[DFT (r2SCAN)] In2LaPd9 [P4/mmm, #123], neutral palladium vacancy defect (VPd) (site 2 of 4), 24 atoms/cell: near-Fermi-level density of states (DOS, window half-width ≈ 0.4 eV) = 0.506 states/eV per atom
[DD-RSH-CAM] Mg3S2Se [Cc, #9], neutral magnesium vacancy defect (VMg) (site 3 of 3), 48 atoms/cell: calculated maximum bandgap in the neighbourhood of the Fermi energy = 2.460 eV, net μ_spin per cell = 2 Bohr magnetons, maximum site-projected spin moment = 0.607 Bohr magnetons
[DFT (PBEsol)] BaGeSiZn2 [I4mm, #107], neutral silicon antisite on the zinc site (SiZn), pure-element reservoirs, 25-atom supercell: formation energy = 0.9 eV
[PBEsol+DMFT] CoNi4PdPt3 [Fmm2, #42]: largest paramagnetic-state d-shell local moment at long times = 1.512 Bohr magnetons, maximum short-time (τ = 0) d-shell moment = 1.868 Bohr magnetons, quasiparticle mass enhancement = 2.482
[optB88-vdW] AsSe2 [C2/m, #12], freestanding sheet, 3-layer slab: calculated E_gap = 0.6 eV
[hybrid DFT (HSE06)] Ta2VC2 [R-3m], (11-20) surface, 4.6 Å film: calculated E_gap = 0.0 eV
[rev-vdW-DF2] ordered Hf0.5Zr0.5H2S2 [C2/m, #12] (remark: doubtful: the cell and its end members may not have kept one structure): energy relative to the composition-weighted average of HfH2S2 and ZrH2S2 in their C2/m forms = 0.393 meV per atom
[sX-LDA] Zn6S5Se [P31m]: calculated maximum bandgap in the neighbourhood of the Fermi energy = 2.963 eV, calculated energy of the lowest unoccupied state relative to the highest occupied state = 2.963 eV
[DFT (r2SCAN)] Fe3Pt4PdNi4 [Pm], neutral Pd-on-Fe antisite (next to 6 Ni, 2 Pd and 4 Pt), 24-atom cell, from the pure elements (remark: doubtful: it includes the strain energy of another functional's geometry): formation energy = 0.8 eV
[hybrid DFT (HSE06)] CuSn2GaO4 [C2/m], S substituting for O (next to 1 Ga and 3 Sn), 1 in 16 (remark: doubtful: it includes the strain energy of another functional's geometry): ΔE_sub = 3.0 eV
[DFT (r2SCAN)] Mg2Pb5Se7 [P-1, #2], neutral selenium vacancy defect (VSe) (site 1 of 4), 28 atoms/cell: average outward relaxation of the first-neighbor shell around the defect = -0.052 Å, largest displacement of a host atom = 0.408 Å
[DFT (LDA)] fluorite-type plutonium(II) hydride, lanthanum at the plutonium position (LaPu), on 1 of 8 sublattice sites (remark: not the ground state): ΔE_sub = -0.7 eV
[DFT (r2SCAN)] Ag7Cu5Ti4 [P-43m, #215] (remark: doubtful: the cell and its end members may not have kept one structure): energy relative to the composition-weighted average of TiCu3 and TiAg3 in their Fm-3m forms = 77.75 meV per atom
[DFT (PBEsol)] magnesium orthovanadate (Mg3V2O8) [Cmce, #64], platinum at the vanadium position (Pt_V), on 1 of 4 sublattice sites (remark: doubtful: the cell isn't fully relaxed): net μ_spin per cell = 1 Bohr magnetons, maximum site-projected spin moment = 0.325 Bohr magnetons
[DFT (PBEsol)] Hf2PdNiSi2 [R3m]: c33 = 279.0 GPa, c44 = 73.79 GPa, Poisson's ratio from the Hill-averaged bulk and shear moduli = 0.298, longitudinal acoustic velocity (polycrystalline average) = 5.257 km s⁻¹, transverse acoustic velocity vT in polycrystalline form = 2.822 km s⁻¹, elastic-constant Debye temperature TD = 365.7 K
[r2SCAN+rVV10] Ni5O8 [R-3m, #166], neutral oxygen self-interstitial (O_i), 26 atoms/cell: near-Fermi-level density of states (DOS, window half-width ≈ 0.4 eV) = 0.203 states/eV per atom, spin polarization around the Fermi energy = 67.32 %, net μ_spin per cell = 7.998 Bohr magnetons, maximum site-projected spin moment = 1.675 Bohr magnetons